Within HSE06+D3, Zn4PoTe2Se (I-4) is found to have a magnetic moment of 0.00 μ_B/atom.